Computed values

Formula & Space group & Case & Functional & Remark & Result \\
\hline
Ta_1 on Ru(10-10) & - & - & transition-state theory on r2SCAN+rVV10 with PBEsol's prefactor & this method missed its lab check on barriers; the slab's magnetism may be an artefact & single-path hopping rate in the most favourable direction at 25 °C 1.5e+07 s⁻¹; single-path hopping rate in the most favourable direction at 100 °C 1.8e+08 s⁻¹; single-path hopping rate in the most favourable direction at 250 °C 3.2e+09 s⁻¹; single-path hopping rate in the most favourable direction at 400 °C 1.6e+10 s⁻¹ \\
Sn diffusion in bulk fcc Ir & - & - & r2SCAN & this method missed its lab check & Qd, including any defect formation 3.88 eV \\
the gas-phase ligand exchange MoHCp(CO)3 + Al(CH3)3 → Mo(CH3)Cp(CO)3 + AlH(CH3)2 & - & - & ωB97X-D3(BJ) & - & length of the new molybdenum–carbon bond in the first reaction product 2.29 angstrom; Mo-C Mayer BO (bond formed, product 1) 0.96; Hirshfeld charge of Mo in the first product 0.35 e; length of the newly formed Al–H bond in the second product 1.59 angstrom; MBO(Al–H) for the new bond in the second product 0.94; Hirshfeld charge on Al in the second product 0.55 e \\
protolytic elimination of CH3OH from Ta(CH3O)4(OH) + H2O to form Ta(CH3O)3(OH)2 in the gas phase & - & - & PW6B95-D3(BJ)//ωB97X-D3(BJ) & the same calculation in ωB97M-V missed its lab check on activation energies; the saddle lies below the separated products & H(TS) − H(separated reactants) at 298 K on the singlet (S = 0) surface -10.0 kJ mol⁻¹ \\
bare α-Al2O3(0001) & - & F atom (bonded to S; F-S 1.60 Å) of intact adsorbed SF4, coverage 0.73 per nm² & r2SCAN on r2SCAN+rVV10 geometries & partly dissociated, with a bond stretched by over 18%; at best metastable, as a reacted form is lower & Bader charge on F in the ground state -0.63 e \\
bare (110)-oriented tungsten surface & - & intact adsorbed tricarbonyl(1,3-cyclohexadiene)ruthenium, adsorbed at an areal density of 0.88/nm² & r2SCAN on r2SCAN+rVV10 geometries & partly dissociated, with a bond stretched by over 18% & work function (WF) of the surface with the adsorbed species 4.32 eV \\
tin substituting for indium near the interface of amorphous HfO2 on amorphous In3GaZn2O8 & - & a-In3GaZn2O8 side, 0.9 Å from interface 2, site with 6 O nearest neighbors & HSE06 & one site in one model & net spin magnetic moment in charge state +1 0.00 μ_B; shortest bond length of the Sn atom, to O, charge state +1 2.030 angstrom; IAO partial charge on Sn (charge state +1) 1.71 e \\
beta-Si3N4 & P63/m & interstitial Rh, charge 0, spin 1/2, about C1 symmetry, nucleus: N with 3 Si at 1.75 to 1.76 Å and 1 Rh at 2.41 Å, 2.41 Å from the atom with the most spin & r2SCAN on HSE06 geometries & - & ¹⁴N nuclear quadrupole coupling constant -1.49 MHz; spin density integrated over the atom's Voronoi cell 0.067 electrons \\
SiH3SiHSiH3* on Ni/Si-terminated NiSi(111) bearing 1.9 pre-adsorbed 1-dimethylamino-2-propoxide (dmap) ligands per nm² & - & 1.54 nm² cell, dmap: 1-dimethylamino-2-propoxide & rev-vdW-DF2 & the layer has a lower arrangement that the search missed & shortest bond from adsorbate Si to surface Si 2.32 angstrom; closest Si(ads)–Ni(surf) contact 2.53 angstrom; closest H(ads)–Ni(surf) contact 1.72 angstrom; longest silicon-hydrogen bond length in the adsorbate 1.61 angstrom; d_max(Si-Si) within the adsorbate 2.36 angstrom \\
amorphous In-Ga mixed oxide with a molar In-to-Ga ratio of 1:2 & - & O atom (bonded to 2 In and 1 Ga at 1.78 to 2.13 Å), defect-free, melt-quenched sample 3 & r2SCAN & such values missed their lab check; a learned potential made the glass & ¹⁷O quadrupolar coupling constant C_Q 6.37 MHz; EFG asymmetry parameter η 0.23 \\
bilayer of BiTeBr (Te-Bi-Br from the bottom) sliding from AbC AcB to AbC BaC stacking & - & stacking listed bottom to top, anions in uppercase & rev-vdW-DF2 & not checked against measurements & lattice constant (fixed at the monolayer value) 4.279 angstrom; change in the electrostatic potential discontinuity, top-side minus bottom-side vacuum -16.7 mV; switchable 2D polarization (half the absolute change in out-of-plane dipole moment per unit area) 0.074 pC/m \\
one sulfur atom introduced into the amorphous W2N structure & - & in one cell, at the most stable site, with nearby atoms W 2.37, W 2.40, W 2.44, W 2.54, W 2.55, N 2.61, N 2.63, W 2.71 Å away, without zero-point energy & PBEsol on rescaled r2SCAN geometries & not checked against measurements; a most stable site has a host atom moved to another place, and a lower one may have been missed; a learned potential made the glass & solution energy per atom at the energetically most favourable site, relative to spin-triplet S2(g) -1.94 eV \\